[r2SCAN] RbPt2S3 (R-3m): energy of formation = -0.82 eV/atom
[r2SCAN] NbNi12Ga3 (P4/mmm, no. 123): energy of formation = -0.29 eV/atom
[r2SCAN] AuTl2Sn3 (Cm, no. 8): energy of formation = 0.00 eV/atom
[LDA] YAu2Si2 (I4/mmm, no. 139): energy of formation = -0.66 eV/atom
[r2SCAN] URuGa5 (P4/mmm, no. 123): energy of formation = -0.44 eV/atom
[r2SCAN] MnNiAs (P-62m, no. 189): energy of formation = -0.40 eV/atom
[r2SCAN] Tm3Co2Si7 (Cmmm): energy of formation = -0.64 eV/atom
[B3LYP] Mg8Hg7GeO16 (C2/m, no. 12): energy of formation = -1.60 eV/atom
[r2SCANh] PbGa26N27 (Fm-3m): energy of formation = -0.11 eV/atom
[r2SCAN] skutterudite Co2Ge3S3: energy of formation = -0.41 eV/atom
[r2SCAN] Cu23Sn6 (Fm-3m, no. 225): energy of formation = 0.06 eV/atom
[HSE06] SrCu2S2 (P-3m1): energy of formation = -1.10 eV/atom
[PBEsol] BiCd2O2(AsO4) (Cmc21): energy of formation = -1.29 eV/atom
[r2SCAN] Hf36Ni (P-3m1, no. 164), nonmagnetic calculation: energy of formation = 0.04 eV/atom
[PBEsol] orthorhombic CaVO3 (Pnma, no. 62): energy of formation = -2.85 eV/atom
[r2SCAN] LiEuH3 (Pm-3m): energy of formation = -0.60 eV/atom